compound, case, theory, remark, result
the reaction AlH(N(CH3)2)* → Al(N(CH3)2)* + H* on Mo(110), -, rev-vdW-DF2, this method missed its lab check; a bond is so stretched that an adsorbate may be little more than its pieces, activation energy from the adsorbed reactant 0.01 eV
bond scission of adsorbed OCHNCHO that gives OCHNCO* and H* on copper (111), -, rev-vdW-DF2, this method missed its lab check, activation energy from the adsorbed reactant 1.44 eV
reaction Ru(PhEt)(chd)* → Ru(cyclo[CH2CHCHCHCHCH])(PhEt)* + H* on Ru(0001) precovered with 7.5 O per nm², "1.59 nm² cell, PhEt: ethylbenzene, chd: 1,3-cyclohexadiene", r2SCAN+rVV10//rev-vdW-DF2, the same calculation in rev-vdW-DF2 missed its lab check on clean surfaces' barriers, "activation energy from the adsorbed reactant 0.57 eV; change in transition-state energy from the clean surface, with both energies relative to the gas -0.31 eV"
dissociation of adsorbed Rh(CO) into Rh* and CO* on Rh(211), -, r2SCAN+rVV10//rev-vdW-DF2, the same calculation in rev-vdW-DF2 missed its lab check; the slab's lower magnetic state isn't used, activation energy from the adsorbed reactant 0.24 eV
*SiBr₂I₂ → *SiBrI₂ + *Br on TaSi₂(10-12) (Si-terminated), -, rev-vdW-DF2, "this method missed its lab check; the path may rise further; only an estimate, as no saddle converged; further bonds break past the saddle", activation energy from the adsorbed reactant 0.23 eV; transition-state energy referenced to the vapour-phase reactant -0.44 eV
fragmentation of surface-bound CCHCHC into surface-bound CHCHC and a carbon adatom on the silicon-terminated (021) face of C49 TiSi₂ (axes chosen so that a < c < b), -, RPBE//rev-vdW-DF2, -, activation energy from the adsorbed reactant 1.39 eV
bond scission of adsorbed CH₂CH(CH)O that gives CHCH(CH)O* and H* on iridium (211), -, optB88-vdW//rev-vdW-DF2, the same calculation in rev-vdW-DF2 missed its lab check, activation energy from the adsorbed reactant 0.55 eV
elementary step chain-C6* → CCCC* + C2* on Al₃Ti(110) (Al termination), chain-C6: a chain of bare carbon atoms, RPBE//rev-vdW-DF2, -, activation energy from the adsorbed reactant 1.21 eV
the reaction Al(CH3)Cl* → Al(CH3)* + Cl* on Al-terminated θ-CuAl2(001), -, optB88-vdW//rev-vdW-DF2, the same calculation in rev-vdW-DF2 missed its lab check, activation energy from the adsorbed reactant 0.45 eV
H–Si bond scission of SiH* to H* + Si* over W(110), -, RPBE//rev-vdW-DF2, the saddle is mainly another motion than the bond's breaking, activation energy from the adsorbed reactant 0.38 eV
bond scission of adsorbed CH₃CH₂CO that gives CH₃CHCO* and H* on cobalt (0001), -, RPBE//rev-vdW-DF2, -, activation energy from the adsorbed reactant 0.80 eV
"surface reaction AlH₂(CH₂CHCH₂)_ads → AlH(CH₂CHCH₂)_ads + H_ads on NiAl(110), Al/Ni termination", -, RPBE//rev-vdW-DF2, -, activation energy from the adsorbed reactant 0.03 eV; transition-state energy referenced to the vapour-phase reactant -1.27 eV
the reaction SiH2N(C(CH3)(NCH3))(CH3)* → SiHN(C(CH3)(NCH3))(CH3)* + H* on Co/Si-terminated CoSi(100), -, optB88-vdW//rev-vdW-DF2, the same calculation in rev-vdW-DF2 missed its lab check; the top lies below the separated reactants or products, activation energy from the adsorbed reactant 0.43 eV
"CH₂C(a) → CH₂(a) + C(a), Al₃Ta(110), Al termination", -, optB88-vdW//rev-vdW-DF2, the same calculation in rev-vdW-DF2 missed its lab check, activation energy from the adsorbed reactant 1.81 eV
the reaction CHCC* → CCC* + H* on Al/Co-terminated CoAl(110), -, r2SCAN+rVV10//rev-vdW-DF2, the same calculation in rev-vdW-DF2 missed its lab check; the energy of spin polarization is rev-vdW-DF2's; the program warned about an electronic state; the slab's lower magnetic state isn't used, activation energy from the adsorbed reactant 0.71 eV